First-principles data

Compound  Case  Theory  Remark  Initial-state adsorption energy Ead (negative for binding) [eV]  E_rxn (product minus isolated reactants) [eV]  net energy change from non-interacting reactants to product at the preferred site among those tested [eV]
α-cristobalite SiO2(101) at a single-silanol coverage of 4.9 groups/nm²  etch step (*O)3SiF + H2O(g) → (*O)2SiF(OH) + *OH (H2O breaking the Si-O back bond; biaxially strained by -2%), simulation box with 1.57 nm² in-plane area  r2SCAN+rVV10  not checked against measurements  -0.71  -0.08  -0.28